InAl$_{2}$N$_{3}$ (Imm2, No. 44) was studied in GW (G0W0@PBE), where its calculated energy gap equals 2.8 eV.

A nanosheet of cobalt dibromide was studied in HSEsol, where its largest single-site spin moment (m$_{max}$) equals 2.632 Bohr magnetons.

Within DFT (LDA), silver aluminium telluride (P3m1, No. 156) is found to have an electronic density of states near the Fermi level (within about 0.4 eV) of 0.229 states/eV per atom.

A sheet of BiSbSe3 (two layers, turned 180°, Se over Se) was studied in PBE+D3(BJ), where its calculated energy gap equals 0.5 eV.

Rb2Li2SeS (P4mm) (1 + 1 superlattice) was studied in DFT (r2SCAN), where its electron band mass equals 0.32 m₀.

Within SevenNet-l3i5 (machine-learned potential), HfNbVTiSi$_{8}$ (Cm, No. 8) ((1,1) superlattice) is found to have a formation energy from the elements of -0.5 eV atom⁻¹.

Within hybrid DFT (HSE06), a sheet of WSeTe (two layers, turned 180°, Te over W) (remark: doubtful) is found to have an ionisation energy of 5.7 eV.

Within PBE+D3(BJ), a nanosheet of nickel dibromide (2L, θ = 180°, Br atop Br) is found to have a lattice parameter a of 3.636 angstrom, a ⟨d$_{NN}$⟩ of 2.530 angstrom, a geometric thickness (center to center of the outermost atoms) of 9.405 angstrom and a spacing d between monolayer centers in the bilayer of 6.577 angstrom.

Within DFT-PBE, Ga$_{2}$Al$_{2}$Se$_{3}$S$_{3}$ (P1, No. 1) ((2,2) superlattice) is found to have a formation energy from the elements of -0.8 eV atom⁻¹.

Hf$_{4}$H$_{7}$O (P-43m, No. 215) was studied in SevenNet-l3i5 (machine-learned potential), where its G$_{VRH}$ equals 5.86 GPa, its modulus of elasticity (Hill average) equals 17.39 GPa, its elastic tensor component C$_{11}$ equals 201.1 GPa, its elastic tensor component C$_{12}$ equals 162.3 GPa, its elastic tensor component C$_{44}$ equals 1.83 GPa and its maximum phonon frequency at Γ (simulation cell) equals 1392 1/cm.

Sc$_{2}$ZrAs$_{2}$Se$_{2}$ (Pmmm, No. 47) was studied in DFT-PBEsol, where its cell volume per atom equals 22 A^3/atom.

zinc-blende Si$_{0.5}$Ge$_{0.5}$ ((1,1) superlattice) was studied in hybrid DFT (HSE06), where its calculated energy gap equals 1.1 eV. In experiments on Si0.5Ge0.5 (alloy, amorphous), the optical gap is 1.45 eV (film, hydrogenated a-Si,Ge:H, about 50 at.% Ge, glow discharge, Tauc plot).

Mn$_{2}$NiCuBiSb (Pmm2, No. 25) ((1,1) superlattice) was studied in SevenNet-0 (machine-learned potential), where its cell volume per atom equals 19 A^3/atom.

Within DFT (LDA), galena (lead sulphide) (Fm-3m, No. 225) (remark: doubtful: the gap is so narrow that the bands may be inverted) is found to have an electron band mass of 0.12 m₀. Measurements on it find an electron mass of 0.1 m_e.

GaAlO$_{3}$ (Cm, No. 8) was studied in DFT-PBEsol, where its electron band mass equals 0.31 m₀.

PdPtSi$_{2}$ (P2$_{1}$/m, No. 11) ((1,1) superlattice) was studied in DFT (r2SCAN), where its calculated energy gap equals 0.0 eV.